orthorhombic BiCdS2Cl (Pnma, orthorhombic) was studied in r²SCAN, where its principal EFG component V_zz at the Cl site equals -7.22 ×10²¹ V/m², its Cl-site field-gradient asymmetry parameter equals 0.38, its magnitude of the Cl quadrupole coupling constant equals 14.3 MHz and its highest Cl NQR frequency equals 7.30 MHz.
orthorhombic K2Mn(SO4)F3 (Pbcn, orthorhombic) was studied in r²SCAN+U, where its principal EFG component V_zz at the K site equals 1.40 ×10²¹ V/m², its K-site field-gradient asymmetry parameter equals 0.74, its magnitude of the K quadrupole coupling constant equals 2.04 MHz, its highest K NQR frequency equals 1.11 MHz, its principal EFG component V_zz at the Mn site equals 5.78 ×10²¹ V/m² and its Mn-site field-gradient asymmetry parameter equals 0.77.